Simulation summary

formula, space group, method, remark, bulk modulus B0 [GPa]
Mn₂Ta₂CSi₂, I4/mmm, DFT (r2SCAN), doubtful, 207
Ag₂UF₆, P6̄2m, DFT (r2SCAN), doubtful, 78